DFT results

Compound, Space group, Functional, net magnetic moment μ [μB/atom]
Fe2Mn3As2S, I4/mmm, r²SCAN, 0.12